Calculated properties

Within r2SCAN, intermetallic Ru3PtAl4 (Pmmm) is found to have an average imaginary part of the interband relative permittivity (800–2500 nm) of 21.